1. CH₂CHCHCH₂O* → CH₂CHCHCH₂* + O* on Ru(0001): RPBE//rev-vdW-DF2 (remark: not checked against measurements) reaction energy at infinite separation of the adsorbed species -0.84 eV
2. bare Mo(110), reaction MoOCl4 → MoOCl3* + Cl* at a full inhibitor layer of 3-hexyne (bound by hexyne → C6H9* + ½ H2; 3.3 per nm²), less one molecule per cell,, 1.54 nm² cell: optB88-vdW//r²SCAN+rVV10 (remark: not checked against measurements; other bonds change too) energy of the adsorbed products relative to the separated reactants -5.33 eV